First-principles data

We ran HSE06 hybrid DFT on NbVP in Pnma, no. 62 (r2SCAN cell and atomic positions, with c > a > b) and found that its ⟨vF⟩ is 5.24 ×10⁵ m/s.

We ran r2SCAN meta-GGA on MoSi2-type Zr2Pd (geometry optimized at the r²SCAN level) and found that its ⟨vF⟩ is 5.44 ×10⁵ m/s.

We ran LAK on ZrSn2 in Fddd (r2SCAN structure, axes a < b < c) and found that its ⟨vF⟩ is 8.34 ×10⁵ m/s.

When Lu3Ni7B2 in P63/mmc (r2SCAN structure) is calculated with LAK, the ⟨vF⟩ is 3.38 ×10⁵ m/s.

When YPd3S4 in Pm-3n (r2SCAN structure) is calculated with HSE06 hybrid DFT, the ⟨vF⟩ is 4.20 ×10⁵ m/s.

We ran LAK on Nb5Ga13 in Cmmm, no. 65 (r2SCAN cell and atomic positions, with b > a > c) and found that its ⟨vF⟩ is 4.69 ×10⁵ m/s.

We ran r2SCAN + SOC on Zr5Sb3P in P63/mcm, no. 193 (geometry optimized at the r²SCAN level) and found that its ⟨vF⟩ is 3.31 ×10⁵ m/s.

We ran DFT (PBEsol) on MAX-phase V2GeC (geometry optimized at the r²SCAN level) and found that its ⟨vF⟩ is 3.95 ×10⁵ m/s.

When D023-ZrGa3 (geometry optimized at the r²SCAN level) is calculated with HSE06 hybrid DFT, the ⟨vF⟩ is 10.1 ×10⁵ m/s.

We ran LAK on Mg3Ni2Ga in Fd-3m, no. 227 (geometry optimized at the r²SCAN level) and found that its ⟨vF⟩ is 5.56 ×10⁵ m/s.

We ran HSE06 hybrid DFT on diniobium carbide in P-3m1, no. 164 (geometry optimized at the r²SCAN level) (remark: the lattice has imaginary phonons at 295 K in one or more functionals) and found that its ⟨vF⟩ is 6.18 ×10⁵ m/s.

When Nb5Pt3O in P63/mcm, no. 193 (geometry optimized at the r²SCAN level) is calculated with HSE06 hybrid DFT, the ⟨vF⟩ is 3.79 ×10⁵ m/s.

We ran r2SCAN meta-GGA on C15 NaPt2 (geometry optimized at the r²SCAN level) and found that its ⟨vF⟩ is 8.18 ×10⁵ m/s.

We ran DFT (PBEsol) on Mg2Ga5 in I4/mmm, no. 139 (geometry optimized at the r²SCAN level) and found that its ⟨vF⟩ is 9.22 ×10⁵ m/s.

When Ca2Cu in Pnma, no. 62 (r2SCAN cell and atomic positions, with c > a > b) is calculated with DFT (PBEsol) (remark: without dispersion, so weakly bound layers or chains may lie too far apart), the ⟨vF⟩ is 4.29 ×10⁵ m/s.

We ran r2SCAN meta-GGA on Td-niobium iridium tetratelluride (structure optimized with r2SCAN, axes chosen so that c > b > a) (remark: without dispersion, so weakly bound layers or chains may lie too far apart; its Fermi surface is small, so slight doping could change this greatly) and found that its ⟨vF⟩ is 2.31 ×10⁵ m/s.

When CaPdSi in P21/c (r2SCAN structure, axes b < a < c) is calculated with LAK, the ⟨vF⟩ is 4.43 ×10⁵ m/s.

When TlCu6S4 in I4/mmm, no. 139 (geometry optimized at the r²SCAN level) is calculated with LAK, the ⟨vF⟩ is 2.42 ×10⁵ m/s.

When Sc3SnC in Pm-3m, no. 221 (geometry optimized at the r²SCAN level) is calculated with HSE06 hybrid DFT, the ⟨vF⟩ is 4.32 ×10⁵ m/s.

We ran DFT (PBEsol) on IrCuAl2 in Cmme, no. 67 (after r2SCAN structural relaxation, unit cell with a < c < b) and found that its ⟨vF⟩ is 5.46 ×10⁵ m/s.

We ran r2SCAN + SOC on TiIrSi in Pnma (r2SCAN structure, axes b < a < c) and found that its ⟨vF⟩ is 2.13 ×10⁵ m/s.

When BaCu2As2 in I4/mmm (r2SCAN structure) is calculated with HSE06 hybrid DFT, the ⟨vF⟩ is 6.72 ×10⁵ m/s.

When YPdPb in P-62m (r2SCAN structure) is calculated with LAK, the ⟨vF⟩ is 5.28 ×10⁵ m/s.

When Ta5Ga3 in I4/mcm (r2SCAN structure) is calculated with HSE06 hybrid DFT, the ⟨vF⟩ is 3.87 ×10⁵ m/s.